First-principles data

## Y$_{2}$Te$_{2}$S [R$\bar{3}$m]
HSE06 results
theoretical lowest direct bandgap: 1.53 eV
theoretical band gap including spin-orbit coupling: 0.63 eV